formula	symmetry	case	functional	result
TaIr2Al5	I4/mmm, No. 139	-	r2SCAN	bulk modulus K 175 GPa
CsNa2SbSe4	I-42m	+1.6% uniaxial strain along [100], other dimensions held	HSE06	theoretical smallest valence-to-conduction band gap at the same k-point 2.735 eV; directional harmonic mean hole mass ⟨1/m_h*⟩⁻¹ 1.639 mₑ; energy relative to the unstrained structure 0.806 meV per atom; stress along the uniaxial loading direction (positive for tension) 0.544 GPa